First-principles data

compound & case & functional & remark & result \\
\hline
reaction Ir(CH2CHCHCH2)(Cp)* → Ir(cyclo[CCHCHCHCH])(CH2CHCHCH2)* + H* on Ir(211) precovered with 5.5 H per nm² & periodic surface cell of 1.82 square nanometres & harmonic transition-state theory on r2SCAN+rVV10//rev-vdW-DF2 & the same calculation in rev-vdW-DF2 missed its lab check on clean surfaces' barriers; may be too fast, as any rise to the separated fragments isn't counted & log10(k$_{f}$/s⁻¹) at 200 °C 8.1; log10(k$_{f}$/s⁻¹) at 300 °C 8.7; log10(k$_{f}$/s⁻¹) at 400 °C 9.2; log10 of the reactive sticking probability at 300 °C, assuming no blocking by the layer 0.0 \\
dissociation of adsorbed SiClN(CH$_{3}$)$_{2}$ into adsorbed SiN(CH$_{3}$)$_{2}$ and Cl on the Co/Si-terminated CoSi$_{2}$(110) surface & - & harmonic transition-state theory on r2SCAN+rVV10//rev-vdW-DF2 & the same calculation in rev-vdW-DF2 missed its lab check on barriers & log10(k$_{f}$/s⁻¹) at 200 °C 8.8; log10(k$_{f}$/s⁻¹) at 300 °C 9.7; log10(k$_{f}$/s⁻¹) at 400 °C 10.4; log10 of the reverse reaction rate per site in s⁻¹ at unit coverages and 300 °C 3.9 \\
the reaction CH3OH* → CH3O* + H* on Ru(10-15) precovered with 5.9 C2H5 per nm² & 1.35 nm² cell & harmonic transition-state theory on RPBE//rev-vdW-DF2 & the layer has a lower arrangement that the search missed; the search may have missed a lower arrangement of the layer; the reactant is unbound in this method, so this means little & log10(k$_{f}$/s⁻¹) at 200 °C 5.9; log10(k$_{f}$/s⁻¹) at 300 °C 7.1; log10(k$_{f}$/s⁻¹) at 400 °C 8.0 \\
reaction MoH2(EtCp)2* → MoH2(cyclo[C(CHCH3)CHCHCHCH])(EtCp)* + H* on Mo(110) precovered with 9.1 O per nm² & periodic surface cell of 1.75 square nanometres & harmonic transition-state theory on r2SCAN+rVV10//rev-vdW-DF2 & the same calculation in rev-vdW-DF2 missed its lab check on clean surfaces' barriers; an adsorbate's ring lies on the surface, and has nearly left its metal; may be too fast, as any rise to the separated fragments isn't counted & log10(k$_{f}$/s⁻¹) at 200 °C 9.0; log10(k$_{f}$/s⁻¹) at 300 °C 9.6; log10(k$_{f}$/s⁻¹) at 400 °C 9.9 \\
dissociation of adsorbed HfHNF into adsorbed HfNF and H on the Hf/N-terminated HfN(100) surface & - & harmonic transition-state theory on r2SCAN+rVV10//rev-vdW-DF2 & the same calculation in rev-vdW-DF2 missed its lab check on barriers & log10(k$_{f}$/s⁻¹) at 200 °C 3.7; log10(k$_{f}$/s⁻¹) at 300 °C 5.4; log10(k$_{f}$/s⁻¹) at 400 °C 6.7; log10 of the reverse reaction rate per site in s⁻¹ at unit coverages and 300 °C 8.7 \\
reaction Rh(C2H4)2(acac)* → Rh(CH3C(O)CHC(CH2)O)(C2H4)2* + H* on Rh(211) precovered with 1.7 acac per nm² & 1.78 nm² cell, acac: acetylacetonate & harmonic transition-state theory on RPBE//rev-vdW-DF2 & may be too fast, as any rise to the separated fragments isn't counted; the reactant is unbound in this method, so this means little & log10(k$_{f}$/s⁻¹) at 200 °C 5.1; log10(k$_{f}$/s⁻¹) at 300 °C 6.5; log10(k$_{f}$/s⁻¹) at 400 °C 7.5 \\
surface step AlH(CH$_{3}$)$_{2}$* + CuCl* → AlH(CH$_{3}$)$_{2}$Cl* + Cu* on the Al/Cu-terminated (001) surface of η2-CuAl, indexed with b < c < a & - & harmonic transition-state theory on rev-vdW-DF2 & this method missed its lab check on barriers & log10 of the forward rate constant in site⁻¹ s⁻¹ at 200 °C and unit coverages 6.4; log10 of the forward rate constant in site⁻¹ s⁻¹ at 300 °C and unit coverages 7.4; log10 of the forward rate constant in site⁻¹ s⁻¹ at 400 °C and unit coverages 8.1; log10 of the reverse reaction rate per site in s⁻¹ at unit coverages and 300 °C 8.8 \\
I elimination from adsorbed cyclo[CH(SiI$_{3}$)CHCHCHCH] to cyclo[CH(SiI$_{2}$)CHCHCHCH]* and I* on the tetragonal MoSi$_{2}$(110) surface terminated by both Mo and Si & - & harmonic transition-state theory on r2SCAN+rVV10//rev-vdW-DF2 & the same calculation in rev-vdW-DF2 missed its lab check on barriers; an earlier saddle may be higher & log10(k$_{f}$/s⁻¹) at 200 °C 9.4; log10(k$_{f}$/s⁻¹) at 300 °C 9.8; log10(k$_{f}$/s⁻¹) at 400 °C 10.0; log10 of the reverse reaction rate per site in s⁻¹ at unit coverages and 300 °C -3.2; reactive sticking coefficient at 300 °C (log10) 0.0 \\
MoO$_{2}$Br$_{2}$ + SiCl$_{3}$ → MoO$_{2}$Br + SiBrCl$_{3}$ reaction with all species adsorbed on Si-terminated Mo$_{5}$Si$_{3}$(110) & - & harmonic transition-state theory on r2SCAN+rVV10//rev-vdW-DF2 & the same calculation in rev-vdW-DF2 missed its lab check on barriers; only an estimate, as no saddle converged & log10 of the forward rate constant in site⁻¹ s⁻¹ at 200 °C and unit coverages -1.8; log10 of the forward rate constant in site⁻¹ s⁻¹ at 300 °C and unit coverages 0.9; log10 of the forward rate constant in site⁻¹ s⁻¹ at 400 °C and unit coverages 2.8; log10 of the reverse reaction rate per site in s⁻¹ at unit coverages and 300 °C 8.9 \\
the reaction SiH4* → SiH3* + H* on Si-terminated Mo3Si(110) precovered with 3.7 PF3 per nm² & 1.35 nm² cell & harmonic transition-state theory on optB88-vdW//rev-vdW-DF2 & the same calculation in rev-vdW-DF2 missed its lab check on clean surfaces' barriers; the layer rearranges into a higher form than its reference, and a lower one may exist & log10(k$_{f}$/s⁻¹) at 200 °C 11.6; log10(k$_{f}$/s⁻¹) at 300 °C 11.9; log10(k$_{f}$/s⁻¹) at 400 °C 12.2; log10 of the reverse reaction rate per site in s⁻¹ at unit coverages and 300 °C 12.4; log10 of the reactive sticking probability at 300 °C, assuming no blocking by the layer 0.0 \\
reaction Ti(N(CH3)2)2Cl2* → Ti(N(CH3)2)Cl2* + N(CH3)2* on Si-terminated C54-TiSi2(111) precovered with 8.8 Cl per nm² & periodic surface cell of 1.36 square nanometres & harmonic transition-state theory on RPBE//rev-vdW-DF2 & the surface itself rearranges; the layer rearranges into a lower form than its reference; counts from the reactant's rearranged layer; the top may be too high, as its layer is in a higher form than the reactant's; the search may have missed a lower arrangement of the layer; may include a further rebuilding of the surface; DFT didn't follow the whole path; may be too fast, as any rise to the separated fragments isn't counted; the reactant is unbound in this method, so this means little & log10(k$_{f}$/s⁻¹) at 200 °C -61.7; log10(k$_{f}$/s⁻¹) at 300 °C -49.5; log10(k$_{f}$/s⁻¹) at 400 °C -41.0 \\
SiICH₃* ⟶ SiCH₃* + I* on the Si-terminated ZrSi₂(021) surface (c < a < b) & - & harmonic transition-state theory on RPBE//rev-vdW-DF2 & - & log10(k$_{f}$/s⁻¹) at 200 °C 10.2; log10(k$_{f}$/s⁻¹) at 300 °C 10.6; log10(k$_{f}$/s⁻¹) at 400 °C 10.9; log10 of the reverse reaction rate per site in s⁻¹ at unit coverages and 300 °C 3.0 \\